SOGGA gives AsGe2Mg2P3 (space group C2) (ordered, space group P1, 67% unlike pairs) a computed VBM–CBM gap of 1.23 eV.